Computed values

VRu<sub>2</sub>IrO<sub>8</sub> (space group Pm); BLYP (remark: doubtful: it includes the strain energy of another functional's geometry); energy of mixing from Ru3IrO8 and V3IrO8 in the P2/m structure 10.82 meV/atom